First-principles data

crystal; space group; functional; remark; formation energy [eV/atom]
MnNb2; I4/mmm; HSE; -; 0.41
Hg2CdMgS4; Pm; optB88-vdW; -; -0.69
CoAsS4; C2/m; r2SCAN+rVV10; -; -0.36
B5N2P2As; Cm; SevenNet-l3i5 (machine-learned potential); doubtful: it relaxed to a cell whose proportions differ from the given one's by over 8%; -0.21
AlGaMgO4; Imma; r²SCAN; -; -2.81
ZnPd2MgBa; I-4m2; HSE; doubtful: it includes the strain energy of another functional's geometry; -0.64
Pd4Se7S; P3m1; r2SCAN+rVV10; doubtful: it includes the strain energy of another functional's geometry; -0.32
Zr3Al; P-6m2; MS-PBEl; -; -0.11
Al2Ta3; P4/mbm; PET-MAD-S 1.6 (machine-learned potential); -; -0.27
Ti2WZn; Fm-3m; PET-OMat-S (machine-learned potential); -; -0.07
Nb5ZrC6; P4/mmm; HSE; doubtful: it includes the strain energy of another functional's geometry; -0.74
PdNb; Pmma; SevenNet-0 (machine-learned potential); -; -0.27
In2SSeTe; P21/m; rVV10; -; -0.43
Bi3Ga2AlRb3H3; R3; DFT-LDA; doubtful: it includes the strain energy of another functional's geometry; -0.30
MgSrNI; P63mc; GGA-PBEsol; -; -0.99
ordered Mg0.8Zn0.2Se; I4/m; DFT-LDA; doubtful: it includes the strain energy of another functional's geometry; -1.10
Al2Ga2N3As; Pmm2; GGA-PBEsol; -; -0.65
KNa2PO4; I-42m; RPA@r2SCAN; -; -2.42
Si9C; R3m; DFT-LDA; -; 0.20
AuRhCuZn; F-43m; RPA@r2SCAN; -; -0.22
MgNbTi2; P4/mmm; SOGGA11; -; 0.08
LuZr3; P-6m2; GGA-PBEsol; -; 0.02
TlRbHgTe; F-43m; WC; -; -0.41
ordered Hg0.5Zn0.5Se; Pmc21; SCAN; doubtful: it includes the strain energy of another functional's geometry; -0.48
Hg2Zn3S4Se; I-4m2; HSE; -; -0.67
BiCaS3; C2/m; PET-OMAD-S (machine-learned potential); -; -0.93
SrClI; P4/nmm; AM05; -; -2.28
Ni3SbSn2; P6/mmm; r²SCAN; -; -0.13
CsVAs2; Fd-3m; r2SCAN+D3(BJ)-ATM+SOC; -; -0.38
TaSiSb; P4/nmm; GGA-PBEsol; -; -0.38
Sn2YN3; P-3m1; vdW-DF2; -; -0.15
HfAl2O5; Cmcm; GGA-PBEsol; -; -3.26